Q: What does r2SCAN give for Ca₂N₂S (C2/c) (+1.6% [010] uniaxial strain)?
A: The calculated band-gap energy is 0.0 eV.

Q: What does SCAN give for SrZnGaN (P4/nmm)?
A: The calculated band-gap energy is 0.0 eV.

Q: What does MACE-MPA-0 (machine-learned potential) give for Cs₂NbOF₅ (I4mm)?
A: The bulk modulus is 12 GPa.

Task: estimate the PBEsol result for V₅RuGe₂ (P4̄m2).
Answer: bulk modulus 221 GPa

Task: estimate the PET-MAD-S 1.6 (machine-learned potential) result for YRh₂NiB (P4/mmm) (+2% [100] uniaxial strain).
Answer: V/N 14 A^3/atom

Q: What does r2SCAN give for Na2SrS2 (P-3m1) (on the lattice of Na2BaS2)?
A: The mean nearest-neighbor separation is 2.892 Å and the average Sr-site bond length (6 nearest neighbors) is 3.153 Å.

Q: What does AM05 give for Y4TiAl5 (P4/mmm) (remark: doubtful: it includes the strain energy of another functional's geometry)?
A: The enthalpy of formation is -0.4 eV per atom.

Q: What does HLE17 give for Na2PbSnCl6 (R3)?
A: The calculated smallest direct gap is 4.271 eV.

Task: estimate the MACE-MPA-0 (machine-learned potential) result for Li₅PSe (P4/mmm).
Answer: elastic stiffness constant C44 45.81 GPa, Poisson's ratio (Hill) 0.203, longitudinal wave velocity of the polycrystalline aggregate 6.116 km/s, transverse acoustic velocity vT in polycrystalline form 3.732 km/s and θD from elastic constants 492.8 K

Task: estimate the GAM result for Hg₄ZnSe₂Te₃ (R3m) (remark: without LO-TO splitting).
Answer: maximum zone-center phonon frequency (no LO-TO splitting) 157 cm-1

Task: estimate the AM05 result for LuNiGa (P6̄m2).
Answer: V/N 17 A^3/atom

Q: What does HSEsol+SOC give for Mo₂CSi (Pmn2₁)?
A: The V/N is 12 A^3/atom.